HfPtO4 (#12) was studied in LDA (remark: doubtful: it includes the strain energy of another functional's geometry), where its E − E(I41md) equals 181.2 meV per atom.
tantalum phosphide (#225) was studied in RPA@r2SCAN, where its E − E(I41md) equals 532.2 meV per atom.
EuCuAs (P4/nmm) was studied in BEEF-vdW (remark: doubtful: it includes the strain energy of another functional's geometry), where its E − E(I41md) equals 57.98 meV per atom.